At the MACE-MPA-0 (machine-learned potential) level, In substituting for vanadium in Rb2VCl5Br [I4mm, No. 107] (1 out of 4) shows a substitution energy of 0.93 eV.
At the PET-OMAD-S (machine-learned potential) level, Ti4GaSn [P-6m2] shows a lowest optical phonon at the zone centre (negative if imaginary) of 81.69 cm⁻¹.
At the optB88-vdW level, a neutral Mg-on-Rh antisite in CaMg8Rh4 [C2/m] (26-atom cell, from the pure elements) (remark: doubtful: it includes the strain energy of another functional's geometry) shows a formation energy of 0.92 eV.
At the DFT-r2SCAN level, Sn substituting for Si in Ta5B2Si [Fmmm] (1 in 4) shows a substitution energy of 2.63 eV.
According to DFT-PBEsol, MoCoGa [F-43m, No. 216] (remark: without LO-TO splitting) has a highest zone-center phonon frequency of 290 cm-1.
At the DFT-PBEsol level, ScZr2In3 [Cmmm, No. 65] shows a volume of 21.3 Å³/atom.
At the DFT-HSE06 level, NbW3 [Immm, No. 71] shows a volume of 16.2 Å³/atom.
According to HSE12, an ordered K0.2Na0.8I(100) slab [Immm, No. 71] (t_film = 9.2 Å) has an ionization energy of 6.46 eV.
According to SOGGA, Sr4TiCoO8 [Cmmm, No. 65] (remark: doubtful: it includes the strain energy of another functional's geometry) has a formation energy of -2.62 eV/atom.
At the DFT-HSE06 level, a neutral Fe vacancy in MgFe2 [Fd-3m] (24-atom cell) (remark: doubtful) shows a net spin moment of the cell of 42.59 μB.
According to DFT-PBEsol, Ru5Pt2 [Immm, No. 71] has a density of states within about 0.2 eV of the Fermi level of 1.030 states/eV per atom, a shear modulus (Hill average) of 187.1 GPa, a Young's modulus (Hill average) of 470.8 GPa, a Poisson's ratio (Hill average) of 0.258, a longitudinal speed of sound in a polycrystal of 6.110 km/s and a transverse speed of sound in a polycrystal of 3.489 km/s.
According to DFT-r2SCAN, a neutral vacant Zn site in Hg3ZnS2Se2 [Cmm2, No. 35] (supercell size: 32 atoms) has a mean outward shift of the defect site's first shell of neighbours of -0.094 Å and a largest shift of a host atom of 0.171 Å.